Computed values

Crystal	System	Functional	Bond-breaking Sn···Cl distance [Å]	Order of the breaking tin-chlorine bond from Mayer analysis	Bond-breaking H···P distance [Å]	Order of the breaking hydrogen-phosphorus bond from Mayer analysis	d(Sn–P) of the forming bond [Å]	BO_Mayer(Sn–P) of the forming bond
transition state for conversion of SnCl$_{2}$ and PH$_{3}$ into Sn(PH$_{2}$)Cl and HCl by homogeneous vapor-phase protonolysis	along the singlet reaction coordinate	ωB97X-D3(BJ)	2.74	0.43	1.81	0.37	2.58	0.81